Calculated properties

Cu2Zn3 (R-3m, No. 166) by PET-MAD-S 1.6 (machine-learned potential) => C44 32.87 GPa, VRH Poisson's ratio 0.362, speed of sound (longitudinal, polycrystalline) 4.285 km s⁻¹, shear sound speed (polycrystalline) 1.990 km s⁻¹, Debye temperature from elastic constants 286.0 K